## Fe₂CoNi₄ [R3m], (11-20) facet, 4.9 Å thick film
r²SCAN results
mean density of states in a window of roughly ±0.2 eV centred on EF: 0.852 states/eV per atom
spin polarization near EF: -61.55 %
largest on-site spin moment: 3.248 μB

## UCu2P2 [P-3m1], (11-20) surface, 7.7 Å film
PBEsol+D3(BJ)-ATM results
mean density of states in a window of roughly ±0.2 eV centred on EF: 0.982 states/eV per atom
spin polarization near EF: 98.54 %
largest on-site spin moment: 1.989 μB

## YbTl3 [Pm-3m], (111) surface, 10.9 Å film
HSE results
remark: doubtful
mean density of states in a window of roughly ±0.2 eV centred on EF: 0.434 states/eV per atom

## Mg₃HfPd₄ [P4/mmm]
GGA-PBEsol results
mean density of states in a window of roughly ±0.2 eV centred on EF: 0.510 states/eV per atom
C11: 103.9 GPa
C12: 113.4 GPa
C13: 113.5 GPa
C33: 106.4 GPa
C44: 51.57 GPa